Within r²SCAN, Ba5Al5Sn in P-6m2, No. 187 is found to have a bulk elastic modulus of 32 GPa.

AgS2 in Pa-3, No. 205 was studied in r²SCAN, where its bulk elastic modulus equals 65 GPa.

Within r²SCAN, Lu5Sn3O in I4/mcm, No. 140 is found to have a bulk elastic modulus of 75 GPa.

CoZn8 in I4/mmm was studied in r²SCAN, where its bulk elastic modulus equals 103 GPa.

Within r²SCAN, Ti10AuSb5 in I422 is found to have a bulk elastic modulus of 130 GPa.

Pr2BC in C2/m, No. 12 was studied in r2SCAN+rVV10, where its bulk elastic modulus equals 49 GPa.

Within r²SCAN, SrPtCuAs2 in P4/nmm, No. 129 is found to have a bulk elastic modulus of 95 GPa.

Within r²SCAN, Ba2PdPt3 in R-3m, No. 166 is found to have a bulk elastic modulus of 107 GPa.